DFT results

SiO₂/4H-SiC structure with polar interfaces, C atom (bonded to 3 C at 1.55 to 1.56 Å; 0.5 Å from the defect's centre; 1.5 Å into the 4H-SiC from the interface at the C face (000-1) of 4H-SiC) at a Si vacancy (charge -1; spin moment 1 μB; 1.4 Å into the 4H-SiC from the interface at the C face (000-1) of 4H-SiC) in a stack / HSE (remark: one small model of the interface; atoms move off their sites) / intrinsic-atomic-orbital (IAO) charge of C (ground state) -0.03 e